Simulation summary

Formula & Symmetry & Case & experimental value & Functional & Remark & Result \\
\hline
gaseous SiCl(OEt) & - & name: chloro(ethoxo)silicon & - & CCSD(T)//ωB97X-D3(BJ) & not checked against measurements & vertical IP 9.70 eV; adiabatic IE 9.03 eV; AEA 0.41 eV; negative-ion vertical detachment energy 0.88 eV \\
surface reaction cyclo[CCHCHCHCH](ads) → cyclo[CCCHCHCH](ads) + H(ads) on Mo(111) & - & - & - & harmonic transition-state theory on RPBE//rev-vdW-DF2 & - & log10 of the rate constant of the forward reaction in s⁻¹ at 200 °C 8.0; log10 of the rate constant of the forward reaction in s⁻¹ at 300 °C 8.9; log10 of the rate constant of the forward reaction in s⁻¹ at 400 °C 9.5; 300 °C reverse rate constant per site at unit coverages, log10(k/s⁻¹) 2.9 \\
phosphosilicate glass with one P to eight Si (modelled as Si32P4O74) & - & reaction P-O + NH3 → P-NH2 + H-O of one molecule with one P-O bond, at one 1.58 Å bond picked for a low product, with the attacked P bonded to 4 O, and the leaving O to 1 P and 1 Si at an angle of 147° to the bond & - & transition-state theory on r²SCAN+rVV10 & not checked against measurements; the glass is a bond-switching model; other bonds change too; may be several orders of magnitude too high; the highest of 2 saddles; the H passes by way of another atom; a higher saddle may lie on the way; no tunnelling or back reaction & log10 of the reaction rate per bond in s⁻¹ at 25 °C, in equilibrium with the gas at 1 bar -13.7 \\
solid Ta2(OiPr)8(OMe)2 & - & molecular crystal, space group P-1, 1 formula unit per primitive cell & - & rev-vdW-DF2 & - & average Ta–O bond length 2.000 Å; mean bridged Ta-Ta distance 3.499 Å; shortest C···H contact between neighbouring molecules 2.82 Å; shortest H···H contact between neighboring molecules 2.25 Å; shortest C···C contact between neighboring molecules 3.74 Å \\
rutile SnO2 & P42/mnm & Si on Sn's site & - & hybrid DFT (HSE06) & a charge may not be stable; the carriers may be the host's own; the host's gap may be too narrow & (+2/+1) charge transition level above the VBM 0.23 eV; (+2/+1) charge transition level below the CBM 2.63 eV \\
B33 ZrAl & - & - & formation enthalpy = -85 kJ/mol & rev-vdW-DF2 & - & formation energy -0.5 eV per atom \\
gaseous TiCl3(NHtBu) & - & name: (tert-butylamido)trichlorotitanium & - & ωB97M-V without VV10//ωB97X-D3(BJ) & - & molecular dipole moment 4.02 D \\
I(ads) on TiSi(210) (Si termination, cell axes b < c < a) & - & - & - & rev-vdW-DF2 & this method missed its lab check & energy of adsorption (negative = exothermic) -2.72 eV; formation energy relative to HI(g) and H$_2$(g) -1.59 eV \\
GaN & F-43m & Si on Ga's site at the intrinsic stacking fault on (111), charge +1 & - & DFT (r2SCAN) & - & QTAIM charge of Si in the site adjacent to the fault plane 3.14 e; shortest interatomic distance from Si at the site adjacent to the fault plane (closest site) 1.783 Å; Bader charge on Si in the bulk-like region far from the fault 3.13 e; distance between Si and its closest neighboring atom, far from the fault 1.782 Å \\
Hf$_{0.5}$Zr$_{0.5}$O$_2$ on Si(001) with an interfacial SiO$_2$ layer & - & mean line of the regular O atoms inside the amorphous SiO2 on the channel's upper face in a stack & - & PBEsol ΔSCF on HSE06 geometries & one small model of the interface & O 1s peak position in binding energy (zero at the Si VBM, one-point experimental calibration) 532.45 eV \\
bare monoclinic HfO2(-111) & - & band of the antisymmetric C-H stretch of CH3 bonded to Si (6 modes per cell) at the reacting site after the step SiMe3(NMe2) → SiMe3* + NMe2*, 1.3 nm² cell & - & rev-vdW-DF2 & such values missed their lab check in r2SCAN+rVV10; the product may have lower forms & intensity-weighted ⟨ν̃_harm⟩ 3007 cm⁻¹ \\
OH-terminated SiO$_2$(101) (α-cristobalite, single silanols, 4.9 OH nm⁻²) & - & etch step (*O)3SiH + H2O(g) → (*O)3Si(OH) + H2(g) (H2O replacing H), 1.63 nm² surface cell & - & HSE06-D3(BJ)//r²SCAN+rVV10 & not checked against measurements & energy of adsorption before reaction (negative = favourable) -0.72 eV; overall reaction energy (isolated reactants to isolated products) -1.01 eV; ΔE (separated reactants → adsorbed products) -1.10 eV; desorption energy E$_{des}$ of the volatile product 0.08 eV \\
gas-phase reaction [Zr(SMe)4]2 → 2 Zr(SMe)4 & - & - & - & a collision-limit estimate on ωB97M(2)//PBE0-D3(BJ) & not checked against measurements & log₁₀ of the upper-bound high-pressure-limit rate coefficient in s⁻¹ at 200 °C 0.1; log₁₀ of the upper-bound high-pressure-limit rate coefficient in s⁻¹ at 300 °C 3.7; log₁₀ of the upper-bound high-pressure-limit rate coefficient in s⁻¹ at 400 °C 6.3 \\
H$_2$O adsorbed on the clean m-ZrO$_2$($\bar{1}$11) surface & - & coverage 0.75 × 10¹⁴ cm⁻², molecular state & - & rev-vdW-DF2//r²SCAN+rVV10 & at best metastable, as a reacted form is lower in r2SCAN+rVV10 & adsorption energy, defined as E(adsorbate/surface) − E(surface) − E(free adsorbate) -1.18 eV \\
Ge + Cs system (two neutral atoms in free space) & - & vs. E$_{cm}$, classical scattering on the repulsive part of V(r), lowest state found & - & scalar-relativistic Hartree-Fock & not checked against measurements & σ$_{MT}$(E = 100 eV) 5.25 Å²; σ$_{MT}$(E = 300 eV) 3.15 Å²; σ$_{MT}$(E = 1000 eV) 1.73 Å²; σ$_{MT}$(E = 3000 eV) 0.900 Å² \\
an intermediate of the gas-phase ligand exchange Rh(CH2CHCH2)(CO)2 + AlH3 → RhH(CO)2 + AlH2(CH2CHCH2) & - & singlet, with both the old and the new bonds & - & PBE0-D3(BJ)//ωB97X-D3(BJ) & not checked against measurements & H − H(separated reactants) at 298 K -80.4 kJ/mol \\